DFT results

Q: What does HSE give for Be$_2$Zn$_4$As$_3$N$_9$ (space group Cmc2$_1$, No. 36)?
A: The calculated band gap is 3.78 eV.

Task: estimate the r²SCAN result for C$_3$Bi$_2$Se$_2$ (space group P$\bar{3}$m1, No. 164).
Answer: calculated band gap 0.00 eV

Q: What does DD-r2SCANH give for Sn$_2$Er$_2$O$_7$ pyrochlore (remark: 4f levels left out)?
A: The calculated band gap is 5.67 eV.

Task: estimate the HSE result for CaTe2O5 (space group P42/nbc).
Answer: calculated band gap 4.41 eV

Task: estimate the HSE result for Si$_4$Te$_5$Se$_3$ (space group I$\bar{4}$, No. 82).
Answer: calculated band gap 2.50 eV

Task: estimate the r²SCAN result for NiYSi (space group P6$_3$/mmc, No. 194) (spin polarisation off).
Answer: calculated band gap 0.00 eV

Task: estimate the r²SCAN result for AlScSr$_3$N$_4$ (space group Pnna, No. 52).
Answer: calculated band gap 2.21 eV

Q: What does HSE give for LuMg2O2(BO3) (space group Pbam)?
A: The calculated band gap is 6.24 eV.

Task: estimate the HSE06+D3 result for AgI (space group Fm-3m).
Answer: calculated band gap 1.63 eV
In the lab, AgI (cubic) shows a band gap of 2.8 eV.

Q: What does HSE give for InBiBa$_2$Se$_5$ (space group Cmc2$_1$, No. 36)?
A: The calculated band gap is 1.78 eV.
Measurements on InBiBa2Se5 (Cmc21) find a band gap of 1.4 eV.

Q: What does HSE give for Y$_4$AlO$_{10}$As (space group Cc, No. 9)?
A: The calculated band gap is 5.44 eV.

Task: estimate the HSE result for Ba$_2$H$_7$B (space group P3m1, No. 156).
Answer: calculated band gap 2.82 eV